With LAK ΔSCF on r²SCAN geometries, we obtain for an In atom (neighbours O at 2.02, 2.08, 2.14 and 2.27 Å; nearest metal In at 3.11 Å; 3.53 Å from the defect) at an O vacancy (charge +2; the missing O was bonded to 2 In and 2 Zn; nearest metals In at 2.0 Å, In at 2.2 Å, Zn at 2.6 Å, Zn at 2.9 Å and Zn at 3.1 Å) in amorphous 3:1:1 indium-gallium-zinc oxide (remark: not checked against measurements; a learned potential made the glass; includes a lasting rearrangement of the glass; without the cell's charged background, about 0.2 eV higher per unit of positive charge) an In 3d XPS binding energy shift vs. the mean over In atoms in the defect-free film of 0.97 eV.
Calculations on the reaction OH* + MeOH → OMe* + H2O (surface group's replacement) on amorphous InGaZnO$_{4}$ with 6.9 × 10¹⁴ OH groups/cm² (1.16 nm² supercell) with HSE06-D3(BJ)//r²SCAN+rVV10 (remark: one patch of a glass that a learned potential made) yield a calculated initial band gap E$_{g}$ of the thin slab with its surface states of 3.01 eV, a pre-reaction HOMO level of the slab relative to E$_{vac}$ of -6.69 eV, a slab LUMO energy relative to vacuum before the reaction step of -3.68 eV, a calculated thin-slab band gap including surface states at the transition state of 2.99 eV, a calculated thin-slab band gap with surface states for the product surface after any gaseous product has desorbed of 3.04 eV and a slab HOMO energy vs. vacuum after reaction (any gas-phase product removed) of -6.67 eV.
Calculations on the etch step (*Ge)3GeI + I2(g) → (*Ge)2GeI2 + *GeI (I2 breaking the Ge-Ge back bond) on Ge(111) with one H on each top Ge atom (1.25 nm² surface cell) with r²SCAN+rVV10 yield a ΔZPE_ads (before reaction) of 0.01 eV.
With ωB97M-V//r²SCAN+rVV10, we obtain for the reaction Zn* + 2 F* + 2 Hacac(g) → Zn vacancy + Zn(acac)2(g) + 2 HF(g) at a top Zn atom (originally bonded to 5 F) on ZnF$_{2}$(101) surface (1.32 nm² surface cell) (remark: r2SCAN+rVV10 missed its lab check on which materials etch) an overall reaction energy per atom removed of 2.44 eV.
With r²SCAN, we obtain for a Zn atom (bonded to 4 O; 2.84 Å from the defect) at an O vacancy holding two H (charge +2; as one H on metal and a hydroxyl; the missing O was bonded to 4 In; nearest metals In at 1.9 Å, In at 2.4 Å, In at 2.5 Å, In at 2.9 Å and Zn at 3.5 Å) in amorphous ternary oxide containing indium and zinc in a mole ratio of 2 to 1 (remark: not checked against measurements; a learned potential made the glass; without the cell's charged background, about 0.2 eV higher per unit of positive charge; with the core hole its sign may differ) an initial-state zinc 1s core-electron binding energy minus its mean value in the film without defects of 0.11 eV and an initial-state contribution to the Zn 1s binding energy shift, referenced to the same atom with no defect present of 0.10 eV.
Calculations on a threefold-coordinated Si with two C and one N neighbours and an unpaired dangling bond, near the nitrided SiO$_{2}$/4H-SiC(11$\bar{2}$0) interface (0.6 Å into the 4H-SiC from interface 1, total charge 0, reaction: Si-H + NH3 → Si-NH2 + H2) with RPBE + transition-state theory with a kT/h prefactor (remark: one path at one site in one model; the bonds that change differ from those named; not checked against measurements) yield a log10(k$_{f}$/s⁻¹) with zero-point energy correction at 125 °C of 2.7, a log10(k$_{f}$/s⁻¹) with zero-point energy correction at 400 °C of 7.1, a decadic logarithm of the ZPVE-corrected rate constant of the reverse reaction in s⁻¹ at 125 °C of -6.9 and a decadic logarithm of the ZPVE-corrected rate constant of the reverse reaction in s⁻¹ at 400 °C of 1.4.
With PBEsol ΔSCF on r²SCAN+rVV10 geometries, we obtain for a Si atom (in C3H9Si; bonded to 3 C, and to O of the surface) of reacted SiMe3Cl (split into C3H9Si (on O) and Cl (on Hf)) on bare a-HfO$_{2}$ surface (coverage = 0.84/nm2) (remark: not checked against measurements; one small patch, and a learned potential made the glass; other products may be lower) a shift of the silicon 2p3/2 binding energy from that of silicon bonded to 3 C and one Cl in trimethylsilyl chloride vapour of -0.97 eV.
Calculations on an O atom (bonded to 4 In; 3.57 Å from the defect) at an O vacancy (charge 0; the missing O was bonded to 4 In; nearest metals In at 1.8 Å, In at 1.9 Å, In at 1.9 Å, In at 3.6 Å and In at 3.7 Å) in amorphous In-Ga-Zn oxide (In:Ga:Zn = 5:1:3) with HSE06 on r²SCAN geometries (remark: such values missed their lab check; a learned potential made the glass; the sign means little, as η is near 1) yield an oxygen-17 quadrupolar coupling C_Q of 3.70 MHz.
With RPBE//r²SCAN+rVV10, we obtain for the reaction O-BCl(OH)* + H2O → O-B(OH)2* + HCl (co-reactant's ligand exchange; following O-H* + BCl3 → O-BCl2* + HCl and then O-BCl2* + H2O → O-BCl(OH)* + HCl; the grafted B is bonded to one O of the surface) on (101) surface of α-cristobalite SiO$_{2}$ with 4.9 Q³ silanols per nm² (1.63 nm² supercell) (remark: r2SCAN+rVV10 missed its lab check on barriers) an activation energy from the adsorbed state of 0.64 eV, a saddle-point energy relative to the reactant asymptote of 0.25 eV, an activation barrier for the reverse reaction, starting from the adsorbed products of 0.72 eV and an overall barrier E$_{b}$ (biggest climb from any state to a downstream state, up to and including desorption) of 0.64 eV.
Calculations on the entrance-channel complex of the gas-phase Si(CH$_{3}$)$_{4}$ + HI → SiI(CH$_{3}$)$_{3}$ + CH$_{4}$ protolysis (singlet state) with r²SCAN-D4//ωB97X-D3(BJ) (remark: not checked against measurements) yield an enthalpy relative to the separated reactants at 298 K of -0.5 kJ mol⁻¹.
With a mean-field microkinetic model on rev-vdW-DF2 (worse than guessing on published processes), we obtain for Rh-on-Rh(111) thermal ALD, MeCpRh(CHD) pulse then H$_{2}$O$_{2}$ pulse (doses: 10 Pa for 2 s then 100 Pa for 10 s, with 5 s purges, chd: 1,3-cyclohexadiene) (remark: this model missed its lab check; the model has no sink for the precursor's carbon, so any that stays limits growth; no growth of Rh, with solid C favoured; that may be false, as this functional puts deposition too far uphill) a net GPC (Rh, 100 °C) of 0.00 atoms/nm².
Calculations on an ordered monolayer of the thiol C6H6S (R-SH → RS* + ½ H2, R = phenyl) on pristine (111) facet of Al (grafting density 3.63 molecules/nm², 1 per simulation cell) with rev-vdW-DF2 (remark: not checked against measurements) yield a φ (uncoated substrate) of 4.25 eV.